Compound, Symmetry, Case, Theory, Remark, Substitution energy E_sub [eV]
SrPtH₄, "Immm, orthorhombic", "point defect Ag_Pt, site fraction 1/6", PET-OMat-S (machine-learned potential), -, 2.82
θ-tantalum nitride, -, "point defect Cd_Ta, site fraction 1/18", r2SCAN+SOC, -, 5.62
stannite copper zinc germanium selenide, -, "point defect Fe_Zn, site fraction 1/4", PBEsol, doubtful: it includes the strain energy of another functional's geometry, 1.14
ZrTiSi₂O₈, "Cm, monoclinic", "point defect Nb_Ti, site fraction 1/4", optB88-vdW, doubtful: it includes the strain energy of another functional's geometry, 2.08
Ba₂YZrO₆, "C2/m, monoclinic", "point defect Cl_O (5-fold site), site fraction 1/18", HSE06, -, -1.13
ordered Sr₀.₅Ca₀.₅I₂, "P2/m, monoclinic", "point defect Te_I (next to 1 Ca and 2 Sr), site fraction 1/16", rVV10, -, 2.67
PdAg₃, "P6₃/mmc, hexagonal", "point defect Pt_Ag, site fraction 1/18", r2SCAN+SOC, doubtful: it includes the strain energy of another functional's geometry, 0.22
layered hexagonal MgMoN₂, -, "point defect Pt_Mg, site fraction 1/8", HSE06, doubtful: it includes the strain energy of another functional's geometry, 6.78
tungsten, "Im-3m, cubic", "point defect Sb_W, site fraction 1/32", r2SCAN+rVV10, doubtful, 1.82
hexagonal Sb₂Te, -, "point defect P_Sb (site 2 of 3), site fraction 1/24", HSE06, doubtful: it includes the strain energy of another functional's geometry, 0.90
BaPd₅, "P6/mmm, hexagonal", "point defect Cd_Pd (6-fold site), site fraction 1/30", r2SCAN, doubtful, -0.75
HfZr₂SSe₅, "P3m1, trigonal", "point defect Br_Se (site 3 of 5), site fraction 1/20", OFR2, doubtful: it includes the strain energy of another functional's geometry, -0.07
ZrTiSn₂Se₈, "P3m1, trigonal", "point defect Pb_Sn (site 2 of 2), site fraction 1/6", HSE06+D3(BJ), doubtful: it includes the strain energy of another functional's geometry, 1.35
Mn₂FeNi, "P4/mmm, tetragonal", "point defect Cu_Fe, site fraction 1/8", r2SCAN, doubtful, -0.05
triiron aluminide, "Fm-3m, cubic", "point defect Au_Fe (next to 8 Fe), site fraction 1/24", r2SCAN+rVV10, -, 1.04
HfZr₄Zn₃, "P4/mmm, tetragonal", "point defect W_Zr (next to 4 Hf, 4 Zn and 4 Zr), site fraction 1/16", PBEsol, -, 1.20